Q: What does r2SCAN give for a (001)-oriented surface of iron trigallide [P42/mnm] (film 9.9 angstroms in thickness) (remark: doubtful)?
A: The work function is 4.67 eV.

Q: What does PBE+D3(BJ) give for a sheet of MoSeTe [P21/m] (1 layer)?
A: The work function is 4.66 eV.

Q: What does BLYP give for a (11-20)-oriented surface of ordered W0.5Mo0.5C [P-6m2] (film 8.7 angstroms in thickness)?
A: The work function is 3.92 eV.

Task: estimate the WC result for a (100)-oriented surface of Co2NiSi6 [Immm] (film 7.5 angstroms in thickness).
Answer: work function 4.94 eV

Q: What does PBEsol give for a (110)-oriented surface of L10 FePt (film 7.6 angstroms in thickness)?
A: The work function is 5.07 eV.

Task: estimate the r2SCAN result for a (100)-oriented surface of BLaNNi [P4/nmm] (film 7.5 angstroms in thickness).
Answer: work function 2.94 eV

Task: estimate the PBE result for the (11-20) surface of TiTaC2 [R-3m] (6.2 Å film).
Answer: work function 3.66 eV

Q: What does PBEsol give for the (010) surface of HfPtSi2 [Pmc21] (13.6 Å film)?
A: The work function is 3.45 eV.

Task: estimate the PBE result for the (010) surface of TaNbBi2 [Imm2] (7.8 Å film).
Answer: work function 3.92 eV

Task: estimate the PBE result for the (001) surface of orthorhombic PtSi [Pnma] (11.9 Å film).
Answer: work function 4.63 eV
Experimentally, PtSi (Pnma) has a work function of 4.97 eV.

Q: What does PBE+D3(BJ) give for a free-standing 2D crystal of GeSSe [P3m1] (number of layers: 2)?
A: The work function is 5.88 eV.

Q: What does PBE give for a (11-20)-oriented surface of Al3CuPt [P3m1] (film 6.4 angstroms in thickness)?
A: The work function is 4.60 eV.

Task: estimate the PBE result for a (0001)-oriented surface of gallium(III) phosphide [R-3m] (film 12.6 angstroms in thickness).
Answer: work function 4.44 eV
As measured, GaP (F-43m) has a work function of 4.8 eV.

Task: estimate the r2SCAN+rVV10 result for a (100)-oriented surface of NiSi2Ti [Pmn21] (film 9.5 angstroms in thickness).
Answer: work function 4.40 eV

Q: What does PBEsol give for a (111)-oriented surface of CoH6Sr2 [Fm-3m] (film 8.6 angstroms in thickness)?
A: The work function is 1.21 eV.

Task: estimate the LDA result for the (11-20) surface of IrCoNiSi6 [P3m1] (7.7 Å film).
Answer: work function 4.97 eV